DFT results

transition-state theory on r2SCAN+rVV10 (no better than guessing on published processes) run on bare Cu(111) versus hydroxylated monoclinic HfO2(-111), with 2.3 terminal OH and 2.3 bridging OH per nm², initial uptake of HfCl4 with no inhibitor, precursor at 10 Pa (remark: this method missed its lab check on sticking probabilities; first steps on ideal surfaces, not a film's selectivity; the limits are for a further step that takes 1 s or no time; this approach missed its lab check on selectivity; uptake on crystalline HfO2 may be too high) finished: lower limit of log10 of the uptake rate on Cu(111) over that on crystalline HfO2 (150 °C) = -3.0, lower limit of log10 of the uptake rate on Cu(111) over that on crystalline HfO2 (250 °C) = -5.5, lower limit of log10 of the uptake rate on Cu(111) over that on crystalline HfO2 (350 °C) = -7.2, upper limit of log10 of the uptake rate on Cu(111) over that on crystalline HfO2 (150 °C) = 0.0, upper limit of log10 of the uptake rate on Cu(111) over that on crystalline HfO2 (250 °C) = 0.0, upper limit of log10 of the uptake rate on Cu(111) over that on crystalline HfO2 (350 °C) = 0.0